r²SCAN gives Na$_4$(OCN)I$_3$ (Pnma, orthorhombic) a magnetization M of 0.00 μ_B/atom.
r²SCAN predicts that FeRuO$_4$ (I4$_1$md, tetragonal) has a magnetization M of 0.00 μ_B/atom.
r²SCAN+rVV10 gives BiPtAlSe4 (Pm, no. 6) a magnetization M of 0.00 μ_B/atom.
r²SCAN+U+rVV10 predicts that MnCrF$_7$ (Cccm, orthorhombic) has a magnetization M of 0.67 μ_B/atom.
PBE0 gives BaMn$_3$FeF$_{11}$ (P6$_3$, hexagonal) a magnetization M of 0.62 μ_B/atom.
r²SCAN+rVV10 gives PbHfSe3 (Pnma) a magnetization M of 0.00 μ_B/atom.
r²SCAN predicts that MgAl$_2$RuO$_6$ (R$\bar{3}$, rhombohedral) has a magnetization M of 0.00 μ_B/atom.
r²SCAN predicts that Mg$_3$ScN$_3$ (Ima2, orthorhombic) has a magnetization M of 0.00 μ_B/atom.
r²SCAN gives ZrNbO4 (C2/c) a magnetization M of 0.00 μ_B/atom.
r²SCAN+U gives Cr$_2$VO$_5$ (C2/c, monoclinic) a magnetization M of 0.00 μ_B/atom.
r²SCAN predicts that Ca$_3$LaAlAs$_4$ (Pbam, orthorhombic) has a magnetization M of 0.00 μ_B/atom.
r²SCAN+rVV10 gives NiAu$_4$S$_3$ (Pm, monoclinic) (remark: the magnetic order is undecided) a magnetization M of 0.01 μ_B/atom.
r²SCAN+rVV10 gives TiMoO4F2 (Pm) a magnetization M of 0.00 μ_B/atom.
r²SCAN+rVV10 gives BeSb$_2$ (I4$_1$/amd, tetragonal) a magnetization M of 0.00 μ_B/atom.
r²SCAN+rVV10 gives NiSi$_2$S$_5$ (P$\bar{1}$, triclinic) a magnetization M of 0.00 μ_B/atom.
r²SCAN+rVV10 gives Cu$_4$AuPO$_4$ (I$\bar{4}$, tetragonal) a magnetization M of 0.00 μ_B/atom.
r²SCAN+rVV10 gives C$_5$H$_4$ (I$\bar{4}$2m, tetragonal) a magnetization M of 0.00 μ_B/atom.
r²SCAN+rVV10 predicts that BiCuTiO$_4$ (Cc, monoclinic) has a magnetization M of 0.00 μ_B/atom.
r²SCAN+rVV10 predicts that vacancy-ordered double perovskite Cs2SnBr6 (Fm-3m) has a magnetization M of 0.00 μ_B/atom.
HSE06 predicts that SrMgAsF (P4/nmm) has a magnetization M of 0.00 μ_B/atom.
r²SCAN predicts that MgInZrN$_3$ (P4mm, tetragonal) has a magnetization M of 0.00 μ_B/atom.
r²SCAN predicts that ScRu$_3$Au (Pmma, orthorhombic) has a magnetization M of 0.00 μ_B/atom.
HSE06 predicts that In$_2$W$_2$O$_7$ (C2/c, monoclinic) has a magnetization M of 0.00 μ_B/atom.
r²SCAN predicts that YNbF$_6$ (C2/m, monoclinic) has a magnetization M of 0.25 μ_B/atom.
r²SCAN+D4 gives tellurium disulfide (TeS$_2$) (C2, monoclinic) a magnetization M of 0.00 μ_B/atom.
r²SCAN gives MnAs$_2$ (Pnnm, orthorhombic) a magnetization M of 0.00 μ_B/atom.
r²SCAN+rVV10 gives TeS$_7$ (P2$_1$, monoclinic) a magnetization M of 0.00 μ_B/atom.
PBEsol predicts that Ti$_2$Fe$_2$GaC$_3$ (P6$_3$/mmc, hexagonal) has a magnetization M of 0.00 μ_B/atom.
r²SCAN gives Mg$_2$Si$_5$N$_8$ (Cc, monoclinic) a magnetization M of 0.00 μ_B/atom.
r²SCAN+rVV10 predicts that NiCoMnMo4B7N7S8Cl6 (P3) has a magnetization M of 0.00 μ_B/atom.
r²SCAN gives V$_3$Fe$_5$Zn$_2$ (Cmmm, orthorhombic) a magnetization M of 0.00 μ_B/atom.
r²SCAN gives BaIr$_5$B$_3$ (P1, triclinic) a magnetization M of 0.00 μ_B/atom.